Y3PtCu3 [Imm2] / r2SCAN / states at the Fermi level: 0.73 per eV per atom
orthorhombic Pa2BaF11 [#72] / r2SCAN / states at the Fermi level: 0.56 per eV per atom
tetragonal Zn5PtZr [#123] / r2SCAN / states at the Fermi level: 0.30 per eV per atom
tetragonal ZnCu2Ni [#119] / r2SCAN / states at the Fermi level: 0.30 per eV per atom
Mg6NiCu [Amm2] / r2SCAN / states at the Fermi level: 0.37 per eV per atom
rhombohedral Hf3CoS6 [#148] / r2SCAN / states at the Fermi level: 0.31 per eV per atom
AcRuAsH [P4/nmm] / r2SCAN / states at the Fermi level: 0.44 per eV per atom
Au2GaBi [R-3m] / r2SCAN / states at the Fermi level: 0.40 per eV per atom
cubic IrMnV2 [#216] / r2SCAN / states at the Fermi level: 0.095 per eV per atom
orthorhombic Rh2FeTi3 [#65] / r2SCAN / states at the Fermi level: 0.73 per eV per atom
rhombohedral Ce3Na5S8 [#166] / r2SCAN / states at the Fermi level: 0.88 per eV per atom
cubic GaPdBa [#198] / r2SCAN / states at the Fermi level: 0.64 per eV per atom